intermetallic Mg4Pt2GaPb [P-6m2, #187]; LDA; density of states N(E) averaged over approximately E_F ± 0.2 eV 0.208 states/eV per atom
YTlSeTe [P-6m2, #187]; PET-OMat-S (machine-learned potential); compression modulus 34 GPa